Compound; Space group; System; Functional; Remark; E_f [eV]
CdZn₃S₃Se; Pmm2; neutral sulfur-site vacancy (site 2 of 3), 32-atom cell, from the pure elements; r²SCAN; -; 3.1
Zn₂GeSiN₄; I4̄2m; neutral silicon-site vacancy, 40-atom cell, from the pure elements; PBEsol; -; 10.7
Ti₅Ge₂Si; Fmmm; neutral titanium antisite on the germanium site, 32-atom cell, from the pure elements; MACE-MPA-0 (machine-learned potential); -; 2.5
InAl3P2As2; P3m1; neutral As vacancy (next to 4 Al), 32-atom cell, from the pure elements; PBEsol; -; 3.8
Ti3TaWC5; R3m; neutral Ta-on-Ti antisite (site 3 of 3), 40-atom cell, from the pure elements; PET-OMat-S (machine-learned potential); -; 0.7
Zr₄Sb₂AsP; P3̄m1; neutral arsenic-site vacancy, 32-atom cell, from the pure elements; PBEsol; -; 4.3
TaV2Ru; F-43m; neutral Ta vacancy, 32-atom cell, from the pure elements; MACE-MPA-0 (machine-learned potential); -; 3.0
hexagonal LaH3O3; P63/m; neutral O interstitial, 28-atom cell, from the pure elements; MACE-MPA-0 (machine-learned potential); -; 0.2
Ir7Al; Fm-3m; neutral Ir-on-Al antisite, 32-atom cell, Al-rich; PET-OMAD-S (machine-learned potential); -; 2.5
FeCo₅Ge₃; P6₃/mcm; neutral iron antisite on the cobalt site (14-fold site), 36-atom cell, from the pure elements; PBEsol; doubtful: the cells may differ in a second way, such as a distortion that only some of them made, so their differences needn't come from the stated change; 0.0
CsRhSe₂; P3̄m1; neutral cesium-site vacancy, 36-atom cell, from the pure elements; LDA; doubtful: it includes the strain energy of another functional's geometry; 1.5
Ca3Y3AgS8; R-3m; neutral S vacancy (6-fold site), 30-atom cell, from the pure elements; r²SCAN+rVV10; -; 5.4
SnGeSe2; Cm; neutral Se interstitial, 48-atom cell, from the pure elements; SevenNet-l3i5 (machine-learned potential); -; 1.0
Ta₂Nb₂TiC₅; R3m; neutral carbon-site vacancy (next to 3 Nb and 3 Ti), 40-atom cell, from the pure elements; r²SCAN; -; 0.9
WMoGe₂Si₂; Amm2; neutral molybdenum-site vacancy, 36-atom cell, from the pure elements; MACE-MPA-0 (machine-learned potential); -; 2.3
TaCu₃; P4/mmm; neutral copper-site vacancy (13-fold site), 32-atom cell, Cu-rich; r²SCAN+D3(BJ)-ATM+SOC; -; 1.5
RuPt₄; I4/m; neutral interstitial hydrogen, 30-atom cell, Pt-rich; PBEsol; -; 0.4
Ag6Cu; R-3m; neutral Cu interstitial, 28-atom cell, Ag-rich; r²SCAN; -; 1.5
TiMo3Se2Te6; P3m1; neutral Se vacancy (next to 3 Mo), 36-atom cell, from the pure elements; LDA; doubtful: it includes the strain energy of another functional's geometry; 3.3
SnCo3Ge2; P6/mmm; neutral Co-on-Sn antisite, 36-atom cell, from the pure elements; r²SCAN; -; 1.6
TiVW₄N₆; Pm; neutral tungsten-site vacancy (site 2 of 4), 24-atom cell, from the pure elements; r²SCAN+SOC; doubtful: it includes the strain energy of another functional's geometry; -1.6
SrPdAu₄; P6̄m2; neutral palladium antisite on the gold site (8-fold site), 36-atom cell, from the pure elements; PBEsol; -; -0.1
In3GaAl4Sb8; Pm; neutral In vacancy (site 3 of 3), 32-atom cell, from the pure elements; PET-MAD-S 1.6 (machine-learned potential); -; 2.6
Pb₆SSeTe₄; P1; neutral native sulfur interstitial, 36-atom cell, from the pure elements; HSE06; doubtful: it includes the strain energy of another functional's geometry; 1.1